{"compound": "single gas-phase pair of neutral Hf and Re atoms", "system": "lowest electronic state found, relative to the separate atoms", "method": "scalar-relativistic r2SCAN", "remark": "not checked against measurements; lacks spin-orbit coupling, which matters here", "pair potential V(r) at r = 1.8 Å [eV]": -0.407, "pair potential V(r) at r = 2 Å [eV]": -3.040}
{"compound": "molybdenum interstitial in amorphous HfAl2O5", "system": "charge +5, Fermi level at mid-gap, mean over cells' lowest sites", "method": "HSE06 on r2SCAN geometries", "remark": "not checked against measurements; a learned potential made the glass", "E_sol (ref. free Mo atom) [eV]": -2.87}
{"compound": "gaseous ZrCl", "system": "name: zirconium monochloride", "method": "ωB97X-D3(BJ)", "remark": "a ground state's spin is unsure", "Hirshfeld charge on Zr [e]": 0.27, "Hirshfeld charge on Cl [e]": -0.27, "Hirshfeld atomic spin population of zirconium": 2.94, "Hirshfeld atomic spin population of chlorine": 0.06}
{"compound": "Ir substitutional at the Mo site of freestanding single-layer 2H-MoS2", "method": "rev-vdW-DF2", "remark": "not checked against measurements", "neutral formation energy relative to fcc Ir and bcc Mo [eV]": 4.26}
{"compound": "alpha-quartz silicon(IV) oxide", "system": "O self-interstitial adjacent to H in an interstitial position, charge -1, C1 symmetry, local vibrational mode: the only one, mainly a stretch of O-H", "method": "DFT (r2SCAN)", "1D anharmonic fundamental frequency along this mode [cm^-1]": 3693, "first-overtone band position including anharmonicity [cm^-1]": 7229, "anharmonic fundamental frequency with H replaced by D [cm^-1]": 2717, "anharmonic H/D frequency ratio": 1.359, "(ν_anh − ν_harm)/ν_harm [%]": -4.0}
{"compound": "fcc Ir(111)/Cl/fcc Ir(111) junction with 12.1 Cl atoms per nm²", "system": "listed from the bottom up, close-packed rows parallel, the two leads twinned", "method": "r2SCAN + Landauer transport", "remark": "this method missed its lab check on sharp joins of pure metals; an idealized interface; tunneling, so only an order of magnitude", "specific resistance (resistance × area) [fΩ m²]": 103, "mean reflection coefficient for electrons [%]": 99.5, "Landauer–Büttiker conductance per unit area [×10¹⁵ S/m²]": 0.009685}
{"compound": "a-GaZnO (Ga:Zn = 1:2)", "system": "Zn atom (neighbours O at 1.96, 1.98, 2.00 and 2.21 Å; nearest metal Ga at 2.88 Å; 2.46 Å from the defect) at an O vacancy (charge +1; the missing O was bonded to 2 Ga and 1 Zn; nearest metals Ga at 1.7 Å, Zn at 1.9 Å, Zn at 2.5 Å, Ga at 3.2 Å and Zn at 3.6 Å)", "method": "DFT (r2SCAN)", "remark": "a learned potential made the glass; this form is never the stable one in HSE06", "s contribution to the local spin moment in the PAW sphere [electrons]": 0.002, "p-electron spin moment of the atom within its PAW sphere [electrons]": 0.004, "d spin density integrated over the atom's PAW sphere [electrons]": 0.006}
{"compound": "AuLu2", "space_group": "Pnma", "system": "axes b < a < c", "method": "DFT (r2SCAN)", "unit-cell edge length a [angstrom]": 6.926, "lattice parameter b [angstrom]": 4.826, "lattice constant c [angstrom]": 8.681}
{"compound": "a-InZnO (In:Zn = 1:1)", "system": "Zn atom (with a share of the trapped electrons; neighbours O at 2.01, 2.03 and 2.04 Å; nearest metal Zn at 2.71 Å; 4.76 Å from the defect) at interstitial H (charge -1; as a hydroxyl; nearest metals In at 2.6 Å, In at 2.7 Å, In at 2.7 Å, Zn at 2.9 Å and Zn at 3.1 Å)", "method": "r2SCAN ΔSCF", "remark": "not checked against measurements; a learned potential made the glass; metals trap two of the electrons, and in HSE06 such forms are almost never as stable as charge +1; includes a lasting rearrangement of the glass; without the cell's charged background, about 0.2 eV higher per unit of positive charge", "XPS chemical shift ΔEb of the Zn 2p level relative to its mean in the defect-free film [eV]": 0.21}
{"compound": "AgTi2", "space_group": "I4/mmm", "method": "RPBE", "unit-cell edge length a [angstrom]": 2.968, "lattice constant c [angstrom]": 12.207, "lab value": "a = 2.95 Å (MoSi2 type (C11b))"}
{"compound": "elementary step COH* → CO* + H* at the Ni/Si-terminated (111) surface of NiSi", "method": "harmonic transition-state theory on RPBE//rev-vdW-DF2", "lg(k_fwd/s⁻¹) at 200 °C": 6.5, "lg(k_fwd/s⁻¹) at 300 °C": 7.5, "lg(k_fwd/s⁻¹) at 400 °C": 8.2, "300 °C reverse rate constant per site at unit coverages, log10(k/s⁻¹)": -3.2}
{"compound": "fluorosilicate glass (SiOF) with 7% F (modelled as Si36F8O68)", "system": "reaction Si-O + HCl → Si-Cl + H-O of one molecule with one Si-O bond, at one 1.62 Å bond picked for a low transition state, with the attacked Si bonded to 4 O, and the leaving O to 2 Si at an angle of 131° to the bond", "method": "r2SCAN+rVV10", "remark": "barely checked against measurements; the glass is a bond-switching model; probably about 0.2 eV too low, to judge by coupled cluster on molecules; leaves out any barrier to the bond's final parting; a higher saddle may lie on the way", "transition-state energy relative to the gas-phase molecule and pristine glass [eV]": 0.83, "ETS − E(lowest state of the molecule beside the bond) [eV]": 1.19}
{"compound": "gas-phase reaction CH3CH2SH + Si(OCH3)(OSiH3)3 → CH3OH + Si(OSiH3)3(SCH2CH3)", "system": "second reactant: a molecular model of a methoxy group; surface modeled: silica", "method": "transition-state theory with Eckart tunneling on PW6B95-D3(BJ)//ωB97X-D3(BJ)", "remark": "not checked against measurements", "log10 k at 100 °C (high-pressure limit, k in cm³ molecule⁻¹ s⁻¹)": -34.0, "log10 k at 200 °C (high-pressure limit, k in cm³ molecule⁻¹ s⁻¹)": -30.4, "log10 k at 300 °C (high-pressure limit, k in cm³ molecule⁻¹ s⁻¹)": -28.0, "log10 k at 400 °C (high-pressure limit, k in cm³ molecule⁻¹ s⁻¹)": -26.3}
{"compound": "non-crystalline In–Ga–Zn oxide with [In]:[Ga]:[Zn] = 1:1:4", "system": "O atom (bonded to 1 In and 2 Zn; 2.98 Å from the defect) at interstitial H (charge +1; as a hydroxyl; nearest metals Zn at 2.5 Å, Zn at 2.5 Å, Zn at 2.6 Å, Zn at 2.7 Å and Ga at 3.2 Å)", "method": "LAK on r2SCAN geometries", "remark": "such values missed their lab check; a learned potential made the glass", "¹⁷O quadrupole coupling constant (C_Q) [MHz]": -2.99}
{"compound": "a-HfO2 slab with 6.7 surface OH per nm²", "system": "reaction O-H* + Ru(chd)(CO)3 → O-Ru(CO)3(chd·H)* (Ru(chd)(CO)3 = tricarbonyl(1,3-cyclohexadiene)ruthenium), 1.19 nm² cell", "method": "r2SCAN+rVV10", "remark": "includes a surface proton's move; one patch of a glass that a learned potential made", "bond distance of the new H-C bond in the final state [angstrom]": 1.10, "bond distance of the new Ru-O bond in the final state [angstrom]": 2.19}
{"compound": "a-SiC:H (42 at.% H, Si40C44H60)", "system": "reaction Si-CH3 + HF → Si-F + CH4 of one molecule with one Si-CH3 bond, at one 1.88 Å bond picked as typical, with the attacked Si bonded to 4 C, and the leaving C to 3 H and 1 Si at angles of 106°, 108° and 120° to the bond", "method": "rev-vdW-DF2 on r2SCAN+rVV10 geometries", "remark": "the same calculation in r2SCAN+rVV10 missed its lab check on reaction energies; the glass is a bond-switching model", "reaction energy ΔE (from the isolated molecule and bare glass, byproduct released as gas, negative if favorable) [eV]": -1.58}
{"compound": "SiF* → F* + Si* on the Si-terminated (10-12) surface of NbSi2", "method": "rev-vdW-DF2", "remark": "the surface itself rearranges", "r(F···Si) of the scissile bond in the transition structure [angstrom]": 2.00, "imaginary frequency of the transition state (magnitude, rigid slab) [cm^-1]": 149, "net QTAIM charge on the adsorbate in the transition state [e]": -0.53, "ZPE correction to the forward barrier [eV]": -0.04}
{"compound": "stack of monoclinic HfO2(010) between Mo(110) electrodes with 5.6 more O per nm²", "system": "interface 2", "method": "hybrid DFT (HSE06)", "remark": "one small model of the interface; this method failed its lab check on electron barriers", "EF − E_VBM of the oxide [eV]": 4.08}
{"compound": "H/Si(111) at 1 ML coverage (one H atop each surface Si)", "system": "band of the scissor of CH2 bonded to C and N (mixed with the antisymmetric deformation of CH3 bonded to C; 2 modes per cell) at the reacting site after the step Si-H* + Hf(NEtMe)4 → Si-Hf(NEtMe)3* + HNEtMe, 1.2 nm² cell", "method": "rev-vdW-DF2", "remark": "not checked against measurements; the product may have lower forms", "infrared intensity I⊥ (per cell, field perpendicular to the surface plane) [km/mol]": 0.8}
{"compound": "OH adlayer on the Si/Ti-terminated C54-TiSi2(131) surface (a < b < c)", "system": "1.11 nm² cell", "method": "optB88-vdW//rev-vdW-DF2", "remark": "not checked against measurements", "mean energy of formation per adsorbate from H2O(g) and H2(g) at 0.9 per nm² [eV]": -1.61, "mean energy of formation per adsorbate from H2O(g) and H2(g) at 2.7 per nm² [eV]": -1.60, "mean energy of formation per adsorbate from H2O(g) and H2(g) at 5.4 per nm² [eV]": -1.34, "mean energy of formation per adsorbate from H2O(g) and H2(g) at 8.1 per nm² [eV]": -1.24, "mean energy of formation per adsorbate from H2O(g) and H2(g) at 10.9 per nm² [eV]": -1.12}
{"compound": "CNH2 adsorbed on Mo(321)", "method": "rev-vdW-DF2", "shortest C–Mo bond length between adsorbate and surface [angstrom]": 2.13, "shortest N–Mo bond length between adsorbate and surface [angstrom]": 2.26, "intra-adsorbate C–N bond length [angstrom]": 1.45, "longest intra-adsorbate N-H bond length [angstrom]": 1.03}
{"compound": "copper interstitial in amorphous Ge2As3Se5", "system": "charge -1, Fermi level at mid-gap, mean over cells' lowest sites", "method": "DFT (r2SCAN)", "remark": "not checked against measurements; a learned potential made the glass; the guest binds to a flaw of the glass in some cells; the glass settled further in some cells", "formation energy with μ_Cu = E(bulk Cu) [eV]": 0.50, "E_sol (ref. free Cu atom) [eV]": -3.40}
{"compound": "free-standing (111) slab of polar orthorhombic (Pca21) Hf0.5Zr0.5O2 with 2 cation layers", "system": "polar axis c, Hf and Zr in alternate planes, in-plane lattice relaxed, with areas as cut, bare, faces named by its polarization as cut", "method": "HSE06 on r2SCAN+rVV10 geometries", "remark": "not checked against measurements; the film left that phase as it relaxed, and what it became depends on the search; the k-mesh can miss a band edge", "ionization energy at the positive polar face [eV]": 8.14, "E_vac − E_VBM at the negative polar surface [eV]": 8.55, "electron affinity E_vac − EC on the side with positive bound polarization charge [eV]": 2.29, "electron affinity (EA) on the face with negative polarisation charge [eV]": 2.70, "calculated bandgap (counting any surface states) [eV]": 5.85}
{"compound": "gas-phase atomization of SnO to Sn + O", "method": "B2GP-PLYP-D3(BJ)//ωB97X-D3(BJ)", "remark": "not checked against measurements; an atom's spin-orbit lowering may be too small", "bond strength (BDE, 0 K) [eV]": 5.51}